| Compound | System | Method | Remark | Result |
|---|---|---|---|---|
| bare Pt(111) | MoO2Cl2 adsorbed on a full inhibitor layer of 3-hexyne (bound by hexyne → C6H9* + ½ H2; 3.0 per nm²), 1.67 nm² cell, gas at 10 Pa | transition-state theory on optB88-vdW//r²SCAN+rVV10 | not checked against measurements; with estimated vibrations | log10 of the equilibrium fractional coverage by the intact molecule, ignoring reactions (400 °C) -7.1 |
| gaseous CuCl | name: copper monochloride | ωB97M-V//ωB97X-D3(BJ) | - | vertical ionization energy 10.04 eV |
| MoF2 adsorbed on the Si-terminated Mo3Si(110) surface | - | r²SCAN+rVV10//rev-vdW-DF2 | the same calculation in rev-vdW-DF2 missed its lab check | formation energy (against Mo(s), HF(g) and H2(g)) -1.21 eV |
| bond scission of adsorbed Al(CH3)2I that gives Al(CH3)2* and I* on molybdenum (110) | - | harmonic transition-state theory on r²SCAN+rVV10//rev-vdW-DF2 | the same calculation in rev-vdW-DF2 missed its lab check on barriers; the path may rise further; only an estimate, as no saddle converged; a reactant or product has no intact minimum | log10 of the backward rate constant in s⁻¹ (300 °C, per site at unit coverages) -8.4 |
| pre-reactive complex of MoOF4 and CH3OH in their gas-phase addition to form Mo(CH3O)(OH)F4 | multiplicity = 1 | ωB97X-D3(BJ) | - | entropy at 298 K and 1 bar relative to the separated reactants -149.6 J/(mol K); total Hirshfeld charge on the first reactant's atoms -0.23 e |
| adsorbate-free Ge(001)-(2x1) | band of the twist of SiH2 bonded to Ge and Si (mixed with the rock of SiH3 bonded to Si; wag of SiH2 bonded to Ge and Si; one mode per cell) at the reacting site after the step Si2H6(g) → Si2H5* + H* (at neighbouring atoms of two dimers in one row (bare Ge and bare Ge)), slab model with a cell area of 2.6 nm² | rev-vdW-DF2 | not checked against measurements; the product may have lower forms | infrared intensity (per cell, field normal to the surface) 6.3 km/mol |
| gas-phase ion-pair formation e⁻ + CuCl(C2Me2) → CuCl⁻ + MeC≡CMe⁺ + e⁻ | C2Me2: 2-butyne | r²SCAN-D4//ωB97X-D3(BJ) | not checked against measurements | thermochemical threshold energy at 0 K 9.56 eV |
| a free-standing (011) film of 5 cation layers cut from polar orthorhombic (Pmn21) HfO2 | indexed on a 3.4 × 5.1 × 3.8 Å cell, with 2 H2O taken up on each face per 43 Å² cell, faces named by its polarization as cut | one-shot HSE06 on r²SCAN+rVV10 orbitals and geometries | not checked against measurements; the film left that phase as it relaxed, and what it became depends on the search; sensitive to the arrangement of H; the k-mesh can miss a band edge | ionisation energy (polarization's positive face) 7.05 eV; ionisation energy (polarization's negative face) 6.66 eV; electron affinity (polarization's positive face) 1.18 eV; electron affinity (polarization's negative face) 0.78 eV; theoretical band gap (counting any surface states) 5.88 eV |
| hexagonal boron nitride | substitutional silicon on the nitrogen site (Si_{N}) | r²SCAN+rVV10 with HSE06 band edges | a further charge may be stable; this method missed its lab check | highest stable charge 3 e; lowest stable charge -1 e |
| amorphous SiO2 slab with an areal density of 4.1 OH per nm² | etch step (*O)2SiF2 + HF(g) + NH3(g) → (*O)SiF3 + *OH + NH3(g) (HF breaking the Si-O back bond, with NH3 as the proton's relay), starting geometry around one Si atom: Si-F bonds of 1.58 and 1.58 Å, Si-O bonds of 1.59 and 1.61 Å, in a cell of 1.45 nm² | r²SCAN+rVV10 | one patch of a glass that a learned potential made; one site of one small amorphous model; the reference surface relaxed to a lower form; the saddle covers only a later part of the step; the surface is metastable, as it has a lower form | lower bound on the transition state's imaginary frequency 79 cm-1 |
| sublimation reaction 2 ZnCl2(s) → Zn2Cl4(g) | layered P42/nmc phase, primitive cell with Z = 2 | PBE0-D4//rev-vdW-DF2 | the same calculation in rev-vdW-DF2 missed its lab check on differences between like compounds | static sublimation energy (no vibrations) 209.8 kJ/mol; sublimation enthalpy at 298 K 204.9 kJ/mol |
| a-In–Ga–Zn–O with cation ratio In:Ga:Zn = 4:1:1 | O atom (bonded to 3 In; 3.09 Å from the defect) at an O vacancy holding two H (charge +2; as one H on metal and a hydroxyl; the missing O was bonded to 3 In and 1 Zn; nearest metals Zn at 1.9 Å, In at 2.1 Å, In at 2.2 Å, In at 2.4 Å and In at 3.6 Å) | r2SCAN | such values missed their lab check; a learned potential made the glass | quadrupole coupling C_Q of ¹⁷O 4.91 MHz; field-gradient asymmetry η 0.56 |
| peroxide defect (q = +2) formed by hole self-trapping in amorphous In-Zn oxide with In:Zn = 2:1 | on atoms no more than a few Å from an O site at the VB top that originally had Zn–O bonds of 1.88 and 1.90 Å and one In–O bond of 2.05 Å | r2SCAN | a learned potential made the glass; not checked against measurements, and a related check on crystals missed; a single hole may be bound too weakly; one site in one model; includes a lasting rearrangement of the glass; a lower form of another sort isn't counted | transition level below conduction band (+2/+1) 0.58 eV; transition level above valence band (+2/+1) 0.24 eV |
| gas-phase bond fission of IrO2F yielding IrO2 + F | - | r²SCAN-D4//ωB97X-D3(BJ) | not checked against measurements | bond dissociation energy at 0 K 4.43 eV |
| monoclinic zirconia | substitutional rhodium on the zirconium site (Rh_{Zr}), total magnetization (μB): 3 for q = +2, 2 for q = +1 | DD-r²SCAN | the same atoms are lower as another defect | mass-weighted displacement ΔQ between the charge states (+2/+1) 2.51 amu^½ Å; largest displacement of an atom between the charge states (+2/+1) 0.14 Å |
| pair of neutral Nb and Rh atoms in vacuum | lowest state found, referenced to the free atoms | scalar-relativistic CCSD(T) | not checked against measurements; less sure, as one determinant describes the pair poorly | interaction energy (1.6 Å apart) 2.754 eV; interaction energy (1.8 Å apart) -3.139 eV; interaction energy (2 Å apart) -4.532 eV |